DFT results

DD-r²SCAN gives a N dopant on an O site (N(O)) in hafnium zirconium oxide HfZrO4 [Pc] (O site, 2 Hf + 2 Zr neighbours at a mean 2.19 Å, net moment 1 μB at charge 0 and 0 μB at charge -1, metastable form at charge 0) (remark: one charge is never the lowest (negative U); such values missed their lab check) a lattice relaxation energy in charge state 0, starting from the relaxed structure of charge state -1 of 1.19 eV, a Huang–Rhys factor S for relaxation in charge state 0 from the geometry of charge state -1 of 34, an effective phonon energy at charge 0, 0/-1 configuration coordinate of 29 meV, a lattice relaxation energy in charge state -1, starting from the relaxed structure of charge state 0 of 1.31 eV, a Huang–Rhys factor S for relaxation in charge state -1 from the geometry of charge state 0 of 35 and an effective phonon energy at charge -1, 0/-1 configuration coordinate of 32 meV. HISS predicts that Hf on In's site next to interstitial O in InGaZnO4 [P2/m] (with its cations ordered, on the In site with 6 O neighbours at a mean 2.19 Å, net spin 0 μB at charge +1 and 1 μB at charge 0, in a metastable form at charge +1) (remark: a lower electronic state was found; one charge is never the lowest (negative U); such values missed their lab check) has a lattice relaxation energy in charge state +1, starting from the relaxed structure of charge state 0 of 3.10 eV, a Huang–Rhys factor S for relaxation in charge state +1 from the geometry of charge state 0 of 56, an effective phonon energy at charge +1, +1/0 configuration coordinate of 55 meV and an effective phonon energy at charge 0, +1/0 configuration coordinate of 35 meV. DD-r²SCAN predicts that S on O's site next to a vacancy of O in β-Ga2O3 [C2/m] (on the O site with 3 Ga neighbours at a mean 1.91 Å and the O site with 3 Ga neighbours at a mean 1.91 Å, net spin 0 μB at charge +2 and 1 μB at charge +1, in a metastable form at charge +2) (remark: one charge is never the lowest (negative U); such values missed their lab check) has a lattice relaxation energy in charge state +2, starting from the relaxed structure of charge state +1 of 1.57 eV. HSE06 gives a Se dopant on an O site (Se(O)) in bixbyite In2O3 (spin state with total moment 0 μB for defect charge +4 and 1 μB for defect charge +3) (remark: it has rearranged away from the named sites; one charge is never the lowest (negative U); from an extrapolated curve; such values missed their lab check) a lattice relaxation energy in charge state +3, starting from the relaxed structure of charge state +4 of 1.69 eV and a Huang–Rhys factor S for relaxation in charge state +3 from the geometry of charge state +4 of 72. HSE06 predicts that a W–vacancy defect pair (W(Hf)–V(Hf)) in monoclinic HfO2 (spin state with total moment 2 μB for defect charge +2 and 1 μB for defect charge +1) (remark: the same atoms are lower as another defect; the pair isn't bound at some charges; from an extrapolated curve; such values missed their lab check) has a lattice relaxation energy in charge state +2, starting from the relaxed structure of charge state +1 of 1.43 eV and a Huang–Rhys factor S for relaxation in charge state +2 from the geometry of charge state +1 of 45. HSE06 predicts that a C–F defect pair (C(Si)–F(C)) in 4H-CSi [P6_3mc] (hexagonal Si site plus cubic (k) C site, M(q = +1) = 0 μ_B, M(q = 0) = 1 μ_B) (remark: may be a broken-symmetry spin state; such values missed their lab check) has a lattice relaxation energy in charge state +1, starting from the relaxed structure of charge state 0 of 0.63 eV and a lattice relaxation energy in charge state 0, starting from the relaxed structure of charge state +1 of 0.74 eV. DD-r²SCAN gives a C–vacancy defect pair (C(N)–V(N)) in β-N4Si3 [P6_3/m] (3-fold Si-coordinated N site (mean distance 1.73 Å) and 3-fold Si-coordinated N site (mean distance 1.74 Å), total magnetic moment 0 μB for q = +2 and 1 μB for q = +1, metastable configuration for q = +1) (remark: one charge is never the lowest (negative U); such values missed their lab check) a lattice relaxation energy in charge state +2, starting from the relaxed structure of charge state +1 of 1.74 eV, a Huang–Rhys factor S for relaxation in charge state +2 from the geometry of charge state +1 of 53, an effective phonon energy at charge +2, +2/+1 configuration coordinate of 30 meV, a lattice relaxation energy in charge state +1, starting from the relaxed structure of charge state +2 of 2.08 eV, a Huang–Rhys factor S for relaxation in charge state +1 from the geometry of charge state +2 of 53 and an effective phonon energy at charge +1, +2/+1 configuration coordinate of 36 meV. DD-r²SCAN gives a F dopant on an As site (F(As)) in gallium arsenide GaAs (spin state with total moment 0 μB for defect charge +2 and 1 μB for defect charge +1) (remark: one charge is never the lowest (negative U); such values missed their lab check) a lattice relaxation energy in charge state +2, starting from the relaxed structure of charge state +1 of 0.55 eV, a Huang–Rhys factor S for relaxation in charge state +2 from the geometry of charge state +1 of 40, an effective phonon energy at charge +2, +2/+1 configuration coordinate of 13 meV, a lattice relaxation energy in charge state +1, starting from the relaxed structure of charge state +2 of 0.37 eV, a Huang–Rhys factor S for relaxation in charge state +1 from the geometry of charge state +2 of 27 and an effective phonon energy at charge +1, +2/+1 configuration coordinate of 13 meV. HSE06 predicts that an Al–Zn defect pair (Al(Si)–Zn(Si)) in Si (spin state with total moment 1 μB for defect charge 0 and 0 μB for defect charge -1) (remark: such values missed their lab check) has a lattice relaxation energy in charge state 0, starting from the relaxed structure of charge state -1 of 0.04 eV, a Huang–Rhys factor S for relaxation in charge state 0 from the geometry of charge state -1 of 1.8, an effective phonon energy at charge 0, 0/-1 configuration coordinate of 21 meV, a lattice relaxation energy in charge state -1, starting from the relaxed structure of charge state 0 of 0.07 eV, a Huang–Rhys factor S for relaxation in charge state -1 from the geometry of charge state 0 of 2.9 and an effective phonon energy at charge -1, 0/-1 configuration coordinate of 26 meV. HISS gives Ca on Ga's site next to P on N's site in wurtzite GaN [P63mc] (net spin 0 μB at charge +3 and 1 μB at charge +2, in a metastable form at charge +3) (remark: it has rearranged away from the named sites; one charge is never the lowest (negative U); the same atoms are lower as another defect; such values missed their lab check) a lattice relaxation energy in charge state +3, starting from the relaxed structure of charge state +2 of 0.64 eV, a Huang–Rhys factor S for relaxation in charge state +3 from the geometry of charge state +2 of 17, an effective phonon energy at charge +3, +3/+2 configuration coordinate of 31 meV, a lattice relaxation energy in charge state +2, starting from the relaxed structure of charge state +3 of 0.71 eV, a Huang–Rhys factor S for relaxation in charge state +2 from the geometry of charge state +3 of 20 and an effective phonon energy at charge +2, +3/+2 configuration coordinate of 32 meV. HSE06 predicts that a Ga–S defect pair (Ga(Ge)–S(Ge)) in Ge (spin state with total moment 0 μB for defect charge +1 and 1 μB for defect charge 0) (remark: depends on the cell's size; such values missed their lab check) has a lattice relaxation energy in charge state +1, starting from the relaxed structure of charge state 0 of 0.04 eV, a Huang–Rhys factor S for relaxation in charge state +1 from the geometry of charge state 0 of 2.8, an effective phonon energy at charge +1, +1/0 configuration coordinate of 13 meV, a lattice relaxation energy in charge state 0, starting from the relaxed structure of charge state +1 of 0.03 eV, a Huang–Rhys factor S for relaxation in charge state 0 from the geometry of charge state +1 of 2.5 and an effective phonon energy at charge 0, +1/0 configuration coordinate of 12 meV. DD-r²SCAN gives interstitial Pt in alpha-Al2O3 [R-3c] (net spin 0 μB at charge 0 and 1 μB at charge -1, in a metastable form at charge 0) (remark: one charge is never the lowest (negative U); such values missed their lab check) a lattice relaxation energy in charge state 0, starting from the relaxed structure of charge state -1 of 1.61 eV. HISS predicts that an Ir dopant on a Ti site (Ir(Ti)) in rutile O2Ti [P4_2/mnm] (spin state with total moment 0 μB for defect charge -1 and 1 μB for defect charge -2) (remark: depends on the cell's size; from an extrapolated curve; such values missed their lab check) has a lattice relaxation energy in charge state -2, starting from the relaxed structure of charge state -1 of 1.03 eV and a Huang–Rhys factor S for relaxation in charge state -2 from the geometry of charge state -1 of 16. HSE06 predicts that Zr on Si's site next to interstitial O in α-quartz SiO2 [P3221] (net spin 1 μB at charge +1 and 0 μB at charge 0) (remark: it has rearranged away from the named sites; such values missed their lab check) has a lattice relaxation energy in charge state +1, starting from the relaxed structure of charge state 0 of 1.81 eV and a lattice relaxation energy in charge state 0, starting from the relaxed structure of charge state +1 of 2.94 eV. DD-r²SCAN predicts that an interstitial O atom (O(i)) in aluminum nitride AlN (spin state with total moment 1 μB for defect charge +1 and 0 μB for defect charge 0) (remark: the same atoms are lower as another defect; such values missed their lab check) has a lattice relaxation energy in charge state +1, starting from the relaxed structure of charge state 0 of 1.55 eV, a Huang–Rhys factor S for relaxation in charge state +1 from the geometry of charge state 0 of 34, an effective phonon energy at charge +1, +1/0 configuration coordinate of 42 meV, a lattice relaxation energy in charge state 0, starting from the relaxed structure of charge state +1 of 1.39 eV, a Huang–Rhys factor S for relaxation in charge state 0 from the geometry of charge state +1 of 24 and an effective phonon energy at charge 0, +1/0 configuration coordinate of 53 meV. HSE06 gives Pt on Zn's site in wurtzite ZnO [P63mc] (net spin 2 μB at charge +2 and 1 μB at charge +1) (remark: the spin is unsure; such values missed their lab check) a lattice relaxation energy in charge state +2, starting from the relaxed structure of charge state +1 of 0.82 eV, a Huang–Rhys factor S for relaxation in charge state +2 from the geometry of charge state +1 of 51, an effective phonon energy at charge +2, +2/+1 configuration coordinate of 13 meV, a lattice relaxation energy in charge state +1, starting from the relaxed structure of charge state +2 of 1.05 eV, a Huang–Rhys factor S for relaxation in charge state +1 from the geometry of charge state +2 of 48 and an effective phonon energy at charge +1, +2/+1 configuration coordinate of 19 meV.